Tl2Mg(CO3)2 (space group R-3m)
functional: r2SCAN
density ρ: 5.90 g/cm³
formation energy with respect to competing phases: 8 meV per atom
atomisation energy per atom: 5.13 eV per atom

ScGeSb (space group P4/nmm)
functional: r2SCAN
density ρ: 6.18 g/cm³
atomisation energy per atom: 4.02 eV per atom
DOS(E<sub>F</sub>): 0.577 per eV per atom

PbBi<sub>2</sub>HgTe<sub>4</sub> (lead bismuth mercury telluride) (space group P3m1, no. 156)
functional: r²SCAN+rVV10
density ρ: 8.04 g/cm³
formation energy with respect to competing phases: 37 meV per atom
atomisation energy per atom: 2.62 eV per atom

TaNbS (tantalum niobium sulfide) (space group P4/nmm, no. 129)
functional: r2SCAN
density ρ: 9.79 g/cm³
formation energy with respect to competing phases: 1 meV per atom
atomisation energy per atom: 6.55 eV per atom
DOS(E<sub>F</sub>): 0.64 per eV per atom

Rb2Cd(CO3)2 (space group R-3m)
functional: r2SCAN
density ρ: 4.26 g/cm³
formation energy with respect to competing phases: 9 meV per atom
atomisation energy per atom: 4.87 eV per atom

CaFe4Sb12 (space group Im-3)
functional: r2SCAN
density ρ: 7.36 g/cm³
formation energy with respect to competing phases: 47 meV per atom
atomisation energy per atom: 3.10 eV per atom
DOS(E<sub>F</sub>): 0.25 per eV per atom

Ca<sub>2</sub>N (calcium nitride) (space group P-3m1, no. 164)
functional: PBEsol
density ρ: 2.24 g/cm³
DOS(E<sub>F</sub>): 0.28 per eV per atom

Cu<sub>20</sub>Ge<sub>19</sub>O<sub>30</sub> (space group P2/m, no. 10)
functional: r2SCAN
density ρ: 6.96 g/cm³
formation energy with respect to competing phases: 104 meV per atom
atomisation energy per atom: 4.51 eV per atom
DOS(E<sub>F</sub>): 0.12 per eV per atom

BiI3-type VBr<sub>3</sub>
functional: r²SCAN+rVV10
density ρ: 4.42 g/cm³
formation energy with respect to competing phases: -49 meV per atom
atomisation energy per atom: 3.51 eV per atom
experiment: density 4.2 g/cm³ (293 K, pyknometry), cohesive energy 3.36 eV per atom (heats of formation)

Sb<sub>2</sub>S<sub>3</sub> (space group P2<sub>1</sub>/m, no. 11)
functional: r2SCAN
density ρ: 4.29 g/cm³
formation energy with respect to competing phases: 19 meV per atom
atomisation energy per atom: 3.08 eV per atom
experiment: Sb2S3 (Pnma): cohesive energy 3.12 eV per atom (heats of formation); Sb2S3 (stibnite, Pnma): density 4.5 g/cm³ (specific gravity)

RbCd<sub>4</sub>As<sub>3</sub> (rubidium cadmium arsenide) (space group R-3m, no. 166)
functional: r²SCAN+rVV10
density ρ: 5.90 g/cm³
atomisation energy per atom: 2.25 eV per atom
DOS(E<sub>F</sub>): 0.01 per eV per atom

ThBeC (space group Cmcm)
functional: r²SCAN+rVV10
density ρ: 8.42 g/cm³
formation energy with respect to competing phases: 33 meV per atom
atomisation energy per atom: 6.30 eV per atom
DOS(E<sub>F</sub>): 0.41 per eV per atom

LiAlC<sub>2</sub>N<sub>4</sub> (space group C2/c, no. 15)
functional: r2SCAN
density ρ: 2.40 g/cm³
formation energy with respect to competing phases: 16 meV per atom
atomisation energy per atom: 5.58 eV per atom

KSrSb (potassium strontium antimonide) (space group Pnma, no. 62)
functional: r²SCAN+rVV10
density ρ: 3.51 g/cm³
atomisation energy per atom: 2.87 eV per atom

BaNi2Sb2 (space group I4/mmm)
functional: PBEsol
density ρ: 7.54 g/cm³
DOS(E<sub>F</sub>): 0.55 per eV per atom

Ge3TeI2Br2 (space group Cm)
functional: r²SCAN+rVV10
density ρ: 5.02 g/cm³
atomisation energy per atom: 2.88 eV per atom

Li<sub>2</sub>AgBiSe<sub>3</sub> (lithium silver bismuth selenide) (space group P-1, no. 2)
functional: r²SCAN+rVV10
density ρ: 5.74 g/cm³
formation energy with respect to competing phases: 65 meV per atom
atomisation energy per atom: 3.18 eV per atom

NaPd2H2 (space group I4/mmm)
functional: r2SCAN
density ρ: 7.18 g/cm³
formation energy with respect to competing phases: 71 meV per atom
DOS(E<sub>F</sub>): 0.17 per eV per atom

Bi2TeCl (space group R-3m)
functional: r²SCAN+rVV10
density ρ: 7.16 g/cm³
formation energy with respect to competing phases: 21 meV per atom
atomisation energy per atom: 2.74 eV per atom

ZnCrO<sub>4</sub> (zinc chromium oxide) (space group Cmcm, no. 63)
functional: r²SCAN+rVV10
density ρ: 4.29 g/cm³
formation energy with respect to competing phases: -58 meV per atom
atomisation energy per atom: 4.61 eV per atom

Cs2Te2 (space group Immm)
functional: r²SCAN+rVV10
density ρ: 4.00 g/cm³
formation energy with respect to competing phases: 76 meV per atom
atomisation energy per atom: 2.67 eV per atom

LiRbGe<sub>2</sub>I<sub>6</sub> (space group R3, no. 146)
functional: r2SCAN
density ρ: 4.03 g/cm³
formation energy with respect to competing phases: 45 meV per atom
atomisation energy per atom: 2.53 eV per atom

CoLi<sub>2</sub>TeO<sub>6</sub> (space group R-3, no. 148)
functional: r²SCAN+U
density ρ: 5.30 g/cm³
formation energy with respect to competing phases: 141 meV per atom

Ba<sub>3</sub>ZnMoO<sub>7</sub> (barium zinc molybdenum oxide) (space group Cmcm, no. 63)
functional: r2SCAN
density ρ: 6.41 g/cm³
atomisation energy per atom: 5.39 eV per atom

Pb<sub>2</sub>AuI<sub>7</sub> (lead gold iodide) (space group P-1, no. 2)
functional: r²SCAN+rVV10
density ρ: 6.48 g/cm³
formation energy with respect to competing phases: -4 meV per atom
atomisation energy per atom: 2.48 eV per atom

TlGe<sub>2</sub>IBr<sub>4</sub> (space group I4/mcm, no. 140)
functional: r²SCAN+rVV10
density ρ: 5.22 g/cm³
formation energy with respect to competing phases: 34 meV per atom
atomisation energy per atom: 2.83 eV per atom

BaF4OTi (space group C2)
functional: r2SCAN
density ρ: 4.63 g/cm³
atomisation energy per atom: 5.70 eV per atom

Ti<sub>2</sub>COF (space group P3m1, no. 156)
functional: r²SCAN+rVV10
density ρ: 4.35 g/cm³
formation energy with respect to competing phases: 150 meV per atom
atomisation energy per atom: 6.60 eV per atom
DOS(E<sub>F</sub>): 0.39 per eV per atom

SrCs<sub>2</sub>H<sub>2</sub>F<sub>2</sub> (space group I4/mmm, no. 139)
functional: r2SCAN
density ρ: 3.69 g/cm³
formation energy with respect to competing phases: 20 meV per atom
atomisation energy per atom: 3.32 eV per atom

Ca2LaGeN (space group P4/mmm)
functional: r2SCAN
density ρ: 4.40 g/cm³
formation energy with respect to competing phases: -31 meV per atom
atomisation energy per atom: 4.43 eV per atom
DOS(E<sub>F</sub>): 0.02 per eV per atom

Bi<sub>2</sub>O<sub>5</sub>Te (space group Cm, no. 8)
functional: r²SCAN+rVV10
density ρ: 7.85 g/cm³
formation energy with respect to competing phases: 38 meV per atom
atomisation energy per atom: 4.02 eV per atom
experiment: Bi2O5Te (smirnite, Aem2): density 7.78 g/cm³ (specific gravity)

La2SF4 (space group R-3m)
functional: r2SCAN
density ρ: 5.65 g/cm³
formation energy with respect to competing phases: 0 meV per atom
atomisation energy per atom: 6.11 eV per atom